Simulation summary

| compound | space group | case | theory | result | expt. |
|---|---|---|---|---|---|
| ScIn(PO4)2 | No. 119 | - | DFT (r2SCAN) | square root of the per-axis mean-square displacement (MSD) of Sc at 298 K 0.064 Å; square root of the per-axis mean-square displacement (MSD) of In at 298 K 0.062 Å; square root of the per-axis mean-square displacement (MSD) of P at 298 K 0.059 Å; square root of the per-axis mean-square displacement (MSD) of O at 298 K 0.081 Å | - |
| LiYF4 | I41/a | at 300 K | DFT (r2SCAN) | phononic part of the thermal conductivity 5.7 W m-1 K-1; κ_lat without phonon-isotope scattering 5.7 W m-1 K-1; lattice thermal conductivity at a grain size of 100 nm 4.0 W m-1 K-1; thermal diffusivity of the lattice 2.0 mm²/s; isochoric volumetric heat capacity 2.91 MJ/(m³ K); anharmonic phonon line width in % of frequency (heat-capacity-weighted average) 2.1 | thermal conductivity = 6 W/(m K) (single crystal) |